an O vacancy near the interface of amorphous SiO2 on amorphous InGaZnO4 (model 2), 1.7 Å into the amorphous SiO2 from interface 1
functional: r2SCAN meta-GGA
remark: one site in one model; one charge is only metastable; a nearby site is lower; a lower state of another sort isn't counted; includes a wider rearrangement of the stack; the same calculation in HSE06 missed its lab check
thermodynamic transition level ε(+2/+1) relative to the valence band maximum of amorphous InGaZnO4: 1.70 eV